DFT results

At the DD-r²SCAN level, Re_Ga in IGZO [No. 10] (ordered cation arrangement, most stable geometry at each charge q) (remark: the supercell may bias an open shell's anisotropy; not checked against measurements) shows a lowest principal value of the elastic dipole (positive if it expands the crystal) (charge +3, Fermi level at the valence band top) of 9.6 eV, a middle principal value of the elastic dipole (positive if it expands the crystal) (charge +3, Fermi level at the valence band top) of 13.7 eV and a highest principal value of the elastic dipole (positive if it expands the crystal) (charge +3, Fermi level at the valence band top) of 24.7 eV. According to r²SCAN on r²SCAN+rVV10 geometries, an F atom (bonded to C of the surface) of reacted ClF3 (split into ClF (with no bond to the surface), CH3F (with CH3 from the slab, with no bond to the surface) and F (on Si)) on CH3-functionalized α-cristobalite SiO2(101) with 4.9 Si–CH3 sites/nm² (surface coverage 0.61 nm⁻²) (remark: other products may be lower) has a Bader charge of F (ground state) of -0.68 e, a Bader charge of F (with the core hole, counting its charge) of 0.07 e and an adsorbate's gain of Bader electrons with the core hole (which overstates the charge transfer) of 0.25. According to HSE06-D3(BJ)//r²SCAN+rVV10, the etch step *HfF5 + *O + HF(g) + HF(g) → *HfF5-F + *O-H + HF(g) (HF splitting its H-F bond over HfF5 and O, with a second HF as the proton's relay) on fluorinated m-HfO2(-111) with 18.3 F/nm² (1.31 nm² surface cell) (remark: not checked against measurements; other bonds change too; the barrier may be largely the molecule's release from another site; the product isn't quite the equation's; the surface is metastable, as it has a lower form) has a reverse barrier (from an intermediate) of 0.49 eV. According to r²SCAN+rVV10, a surface Ru atom (bonded to 9 Ru, and to O and C of the adsorbate; 1.2 Å below the adsorbate-free surface's top heavy atom; one of 2 alike) beside reacted W(CO)6 (split into C5O5W (on Ru) and CO (on Ru)) on Ru(0001) surface with a 1/4 ML p(2×2) oxygen adlayer in hcp hollow sites (surface coverage 0.99 nm⁻²) (remark: other products may be lower) has a shortest bond length Ru-Ru of 2.55 Å, a longest bond length Ru-Ru of 2.74 Å, a bond length Ru-O (to the adsorbate) of 2.13 Å and a bond length Ru-C (to the adsorbate) of 2.26 Å. According to HSE06-D3(BJ)//r²SCAN+rVV10, the reaction Si-H* + AsH3 → Si-AsH2* + H2 on Si(100)-(2×1), with one H on each dimer atom (1.18 nm² cell) (remark: not checked against measurements) has a reaction energy (from the separated reactants to the adsorbed products) of -0.56 eV, a reaction energy (from the separated reactants to the separated products) of -0.52 eV and a desorption energy of the gaseous product of 0.04 eV.